First-principles data

## monoclinic FInSe in C2/m, negative charge carriers (e⁻)
HSE06 + spin-orbit coupling results
Seebeck coefficient at 300 K and a carrier concentration of 1e+18 cm⁻³: -317 uV/K
Seebeck coefficient at 300 K and a carrier concentration of 1e+19 cm⁻³: -139 uV/K
Seebeck coefficient at 300 K and a carrier concentration of 1e+20 cm⁻³: -37 uV/K

## triclinic Al2SeTe3Zn in P1, negative charge carriers (e⁻)
HSE06 + spin-orbit coupling results
Seebeck coefficient at 600 K and a carrier concentration of 1e+18 cm⁻³: -459 uV/K
Seebeck coefficient at 600 K and a carrier concentration of 1e+19 cm⁻³: -272 uV/K
Seebeck coefficient at 600 K and a carrier concentration of 1e+20 cm⁻³: -136 uV/K
Seebeck coefficient at 600 K and a carrier concentration of 1e+21 cm⁻³: -73 uV/K

## tetragonal YOF in P4/nmm
r²SCAN results
c_v at 298 K: 0.499 J/g·K

## chalcopyrite CuGaTe2 in I-42d, at T = 600 K
r²SCAN+rVV10 results
median free path ℓ of the phonons that carry heat: 89 nm
median group speed of heat-conducting phonon modes: 2.1 km/s
median lifetime of the phonons responsible for heat conduction: 42 ps

## monoclinic Al2Cl8V in C2/c
r²SCAN+U+rVV10 results
c_v at 298 K: 0.626 J/g·K

## cubic Ba2MgMoO6 in Fm-3m, at T = 300 K
r²SCAN results
50% quantile of the κ_L-weighted phonon frequency distribution for a 100 nm grain size: 88 cm⁻¹
90% quantile of the κ_L-weighted phonon frequency distribution for a 100 nm grain size: 312 cm⁻¹

## monoclinic AgF6MgNi in C2/c
r²SCAN+U results
root mean square displacement (RMSD) of Ag along the crystallographic a axis at 298 K: 0.085 angstrom
square root of the b-axis mean-square displacement of Ag at 298 K: 0.093 angstrom
u_rms of Ag along c at 298 K: 0.085 angstrom
root mean square displacement (RMSD) of Mg along the crystallographic a axis at 298 K: 0.088 angstrom
square root of the b-axis mean-square displacement of Mg at 298 K: 0.089 angstrom
u_rms of Mg along c at 298 K: 0.106 angstrom

## Ba2GdCl7 in P21/c, at 300 K
r²SCAN+rVV10 results
median free path ℓ of the phonons that carry heat: 12 nm
median group speed of heat-conducting phonon modes: 1.8 km/s
median lifetime of the phonons responsible for heat conduction: 5.3 ps

## DyCuPb in P63mc, holes
HSE06 results
Seebeck coefficient at 300 K and a carrier concentration of 1e+18 cm⁻³: -11 uV/K
Seebeck coefficient at 300 K and a carrier concentration of 1e+19 cm⁻³: -11 uV/K
Seebeck coefficient at 300 K and a carrier concentration of 1e+20 cm⁻³: -10 uV/K
Seebeck coefficient at 300 K and a carrier concentration of 1e+21 cm⁻³: 2 uV/K

## pharmacolite (CaHAsO4·2H2O)
r²SCAN+rVV10 results
maximum phonon wavenumber: 3605 cm⁻¹
maximum ω_LO(Γ): 3605 cm⁻¹
first moment of the normalized phonon density of states: 880 cm⁻¹
Debye temperature θ_D from the average phonon frequency: 1688 K
width of the widest forbidden frequency range between phonon bands: 1286 cm⁻¹
zero-point energy (ZPE): 163.6 meV per atom

## monoclinic Cd2MgO3 in Cc
r²SCAN results
remark: signs depend on the cell's orientation
bare electronic contribution to r33: 5.88 pm/V
bare electronic contribution to r62: 3.10 pm/V
bare electronic contribution to r21: 3.13 pm/V
bare electronic contribution to r11: -2.81 pm/V
bare electronic contribution to r51: -2.00 pm/V
bare electronic contribution to r13: -1.97 pm/V

## tetragonal Ag3Hg2In3Te8 in P-4
r²SCAN+rVV10 results
phonon free energy F_ph(50 K): 15 meV per atom
phonon free energy F_ph(100 K): 6 meV per atom
phonon free energy F_ph(200 K): -28 meV per atom
phonon free energy F_ph(298 K): -74 meV per atom
phonon free energy F_ph(600 K): -258 meV per atom
phonon free energy F_ph(1000 K): -562 meV per atom

## orthorhombic Ba2O7Ta2 in Cmcm, at T = 300 K
r²SCAN results
frequency at 50% cumulative lattice thermal conductivity: 89 cm⁻¹
frequency at 90% cumulative lattice thermal conductivity: 328 cm⁻¹

## cubic N3OTi4 in Pm-3m
r²SCAN results
critical temperature for superconductivity with Coulomb parameter μ* = 0.10: 26 K
critical temperature for superconductivity with Coulomb parameter μ* = 0.16: 19 K

## sigma-Nb2Pt, XPS Pt 4f signal, reference: platinum, in space group 225
r²SCAN results
Fermi-level-referenced binding energy (BE): 72.22 eV
BE shift: 1.15 eV
ΔBE (initial-state contribution): 0.80 eV
final-state screening contribution to the chemical shift: 0.35 eV

## hexagonal Al9Ni2Sr in P6/mmm
r²SCAN results
wavenumber shift per unit pressure of the highest-lying mode: 7.9 cm-1/GPa
mode Grüneisen parameter of the highest-frequency phonon: 1.50
minimum mode Grüneisen parameter for frequencies at or above 50 cm-1: 0.85
bulk modulus of elasticity: 88 GPa